| Formula | Space group | Case | Theory | Average volume per atom [Å^3/atom] |
|---|---|---|---|---|
| Tl3In2Cl2Br3 | Cm | -2.4% biaxial strain in the (001) plane | CHGNet 0.3.0 (machine-learned potential) | 36.0 |
| TiRu3C | Pm-3m | - | optB86b-vdW | 12.8 |
| Cd5HgO6 | C2/m | - | SevenNet-l3i5 (machine-learned potential) | 13.9 |
| BaCdBiF | P4/nmm | - | GGA-PBEsol | 25.8 |